Computed values

- trigonal MgTlAsCl₆ (space group P312), lattice fixed to that of MgTlSbCl₆: HSE06 hybrid DFT (remark: without LO-TO splitting) highest phonon wavenumber at q = 0 (without LO–TO splitting) 281 cm-1
- trigonal BaCaZn₂Si₂ (space group P3̄m1), lattice fixed to that of BaCaZn₂Ge₂: DFT (PBEsol) (remark: without LO-TO splitting) highest phonon wavenumber at q = 0 (without LO–TO splitting) 277 cm-1
- SnGe3S4 (space group Pm), +2.4% biaxial strain in the (001) plane, other dimensions held: rVV10 (remark: without LO-TO splitting) highest phonon wavenumber at q = 0 (without LO–TO splitting) 303 cm-1
- trigonal HfZrPtS₆ (space group P3m1), biaxial ε_∥ = +1.5%, (0001) plane: r2SCAN+D3(BJ) (remark: without LO-TO splitting) highest phonon wavenumber at q = 0 (without LO–TO splitting) 349 cm-1